First-principles data

compound	symmetry	system	method	remark	result
gas-phase dissociative ionization e⁻ + InH(NMe2) → InH + NMe2⁺ (rearranged) + 2 e⁻	-	-	r²SCAN-D4//ωB97X-D3(BJ)	not checked against measurements	thermochemical threshold at 0 K 7.08 eV
Ru	P6₃/mmc	ordered Ir-for-Ru substitution (1 per 16 Ru sites), P6̄m2 Ru₁₅Ir simulation cell, zero net charge	RPBE	-	average lattice constant a (per host unit cell) 2.736 Å; average c-axis length normalized to the host unit cell 4.318 Å
β-Si3N4(10-10) with 4.5 NH2 and 4.5 NH per nm²	-	etch step (*N)SiF3 + HF(g) → *NH + SiF4(g) (HF breaking the last Si-N back bond; once the site has reacted with 2 HF; the site also has a dative bond to *NH2), 1.32 nm² cell	r²SCAN+rVV10	-	slab HOMO energy vs. vacuum before the reaction step -4.98 eV; slab conduction band minimum (CBM) including surface states, relative to vacuum, before reaction -0.89 eV; Δμ_z per cell (TS − initial surface, z pointing out of the surface) -0.22 e Å
diamond-cubic Ge	Fd-3m	Hg on Ge's site, at the measured lattice, charge -1, spin 1/2, about Cs symmetry, nucleus: Ge with 3 Ge at 2.42 to 2.45 Å and 1 Hg at 2.51 Å, 4.1 Å from the atom with the most spin, mean of 2 alike	PBEsol on HSE06 geometries	probably depends on the cell's size; sensitive to the k-mesh; the isotropic part lacks core polarization	⁷³Ge Fermi contact hyperfine interaction -4.00 MHz; b(⁷³Ge) (hyperfine tensor with A∥ = a + 2b) -1.76 MHz
clean InP(110)	-	C atom (bonded to 3 H and Si; one of 3 alike) of intact adsorbed SiMe3(NMe2), 0.68 nm⁻² coverage	PBEsol ΔSCF on r²SCAN+rVV10 geometries	its lab check passed, but had no case like this	BE(C 1s) relative to E_vac of the surface prior to adsorption (single-line experimental calibration) 289.49 eV
amorphous Ga-Zn oxide (Ga:Zn = 1:5)	-	Zn atom (bonded to 4 O at 1.90 to 2.34 Å), defect-free, quenched sample 4	HSE06 on r²SCAN geometries	such values missed their lab check; a learned potential made the glass	C_Q(⁶⁷Zn) 23.2 MHz
non-crystalline HfO₂ carrying 6.7 fluorine atoms per nm² of surface	-	C atom (bonded to H and 2 C) of intact adsorbed hexafluoroacetylacetone (enol), 0.84 nm⁻² coverage	HSE06 ΔSCF on r²SCAN+rVV10 geometries	not checked against measurements; one small patch, and a learned potential made the glass; the surface is metastable, as it has a lower form; a bond of the surface opens	C 1s core-level shift relative to C bonded to H and 2 C in gas-phase Hhfac -1.27 eV
Sn-O bond breaking by F⁻(aq) in SnO₂ modeled as a Sn(OH)F₂-OSn(OH)₃ cluster	-	with 3 extra explicit water molecules and 1 M etchant, route where the new group first attaches to the metal	LC-ωPBE-D3(BJ)/SMD//B3LYP-D4	this method missed its lab check; the metal has fewer neighbors than in many solids, so may react far more easily than its film; the metal may hold too few waters; ωB97M-V's barriers on metals are below measured ones; forms with a further bridge, which can be much lower, were left out	Gibbs free energy barrier at 25 °C (largest rise from the reactants or any preceding minimum) 71.1 kJ mol⁻¹; base-10 logarithm of the per-bond Eyring rate in s⁻¹ at 25 °C and an etchant concentration of 1 mol L⁻¹ 0.3